{"compound": "NiAs-type NbS", "method": "PBEsol+DMFT", "largest long-lived d-shell local moment in the paramagnetic state [μB]": 0.122, "largest instantaneous d-shell magnetic moment [μB]": 1.693, "effective mass enhancement": 1.126}
{"compound": "orthorhombic AuNb", "space_group": "Pmma", "method": "HSE06 hybrid DFT", "density of electronic states g(E) within roughly 0.2 eV on either side of the Fermi level [states/eV per atom]": 0.558}
{"compound": "trigonal CHf2N4", "space_group": "P-3m1", "method": "DFT-LDA", "atomic volume [Å^3/atom]": 11.8}
{"compound": "hexagonal CuNi2Ru", "space_group": "P-6m2", "method": "HSE06 hybrid DFT", "bulk modulus K [GPa]": 206}
{"compound": "thortveitite (Sc2Si2O7)", "space_group": "C2/m", "system": "+0.5% uniaxial strain along [001]", "method": "HSE06 hybrid DFT", "calculated band gap Eg [eV]": 6.38}
{"compound": "tetragonal Al2CuNaSe4", "space_group": "I-4", "method": "DFT (PBEsol)", "bulk modulus K [GPa]": 54}
{"compound": "cubic Pt3Ta", "space_group": "Pm-3m", "system": "using the TaRu3 cell parameters", "method": "LDA (VWN)", "density of electronic states g(E) within roughly 0.2 eV on either side of the Fermi level [states/eV per atom]": 1.180, "average vF [10⁵ m/s]": 2.777}
{"compound": "Mo2IrNi", "space_group": "P4/mmm", "method": "DFT (PBEsol)", "electron-phonon resistivity at 300 K [μΩ·cm]": 13.1}